Simulation summary

According to HSE06, amorphous As27S39.4Se33.6 (remark: a learned potential made the glass) has a calculated gap without tail states of 2.409 eV.
According to HSE06, amorphous As33Si19Te48 (remark: a learned potential made the glass) has a calculated gap without tail states of 1.535 eV.
At the HSE06 level, amorphous As8Ge9Se83 (remark: a learned potential made the glass) shows a calculated gap without tail states of 2.282 eV.
At the HSE06 level, amorphous As29Ge26S28.4Se16.6 (remark: a learned potential made the glass) shows a calculated gap without tail states of 2.008 eV.
According to HSE06, amorphous Ga10Ge5Sb5Te80 (remark: a learned potential made the glass) has a calculated gap without tail states of 1.226 eV.
According to HSE06, amorphous As13Ge21Se66 (remark: a learned potential made the glass) has a calculated gap without tail states of 2.420 eV.
At the HSE06 level, amorphous Ge0.2S0.8 (remark: a learned potential made the glass) shows a calculated gap without tail states of 3.224 eV.
At the HSE06 level, amorphous Sb24Te76 (remark: a learned potential made the glass) shows a calculated gap without tail states of 1.044 eV.
At the HSE06 level, amorphous Ge20As7Se73 (remark: a learned potential made the glass) shows a calculated gap without tail states of 2.324 eV.
At the r2SCAN+D3 level, amorphous Ge38S53.3Te8.7 (remark: a learned potential made the glass) shows a calculated gap without tail states of 1.762 eV.
At the HSE06 level, amorphous Se82Si18 (remark: a learned potential made the glass) shows a calculated gap without tail states of 2.542 eV.
At the r2SCAN+D3 level, amorphous Ge13Se9.8Si5Te72.2 (remark: a learned potential made the glass) shows a calculated gap without tail states of 1.034 eV.
According to r2SCAN+D3, amorphous As45Sb13Te42 (remark: a learned potential made the glass) has a calculated gap without tail states of 1.043 eV.
According to HSE06, amorphous Ge31Se69 (remark: a learned potential made the glass) has a calculated gap without tail states of 2.196 eV.